Calculated properties

compound & system & functional & remark & result \\
\hline
Ce_Zn-doped Zn₂SnO₄ (P₄₁₂₂) at 12.5% site fraction, 3.1×10²¹ Ce/cm³ & neutral dopants periodically arranged on sites with 4-fold oxygen coordination, undoped lattice constants from r2SCAN, SOC omitted & TASK on r²SCAN geometries & the same calculation in HSE06 missed its lab check & calculated shift in band-gap energy when the undoped host is given as many electrons, balanced by a uniform positive background charge -0.104 eV; blue shift of the absorption edge of the undoped host at the same electron concentration in jellium 1.738 eV; optical mass of the pristine host at the same free-electron density with compensating jellium 0.605 m_0; unscreened plasma energy ħω_p of the undoped host at the same electron density in jellium 2.65 eV \\
4H-SiC(0001), with one OH on each top Si atom & ordered monolayer of the aminosilane C15H36N2Si (O-H* + R-SiMe2(NMe2) → O-SiMe2R* + HNMe2, R = 11-aminoundecyl) & optB88-vdW on rev-vdW-DF2 geometries & this kind of calculation missed its lab check; on the hexagonally stacked one of this polytype's two terraces & most stable coverage by energy per molecule (among 2.04, 2.44 and 3.05) 2.04 molecules/nm² \\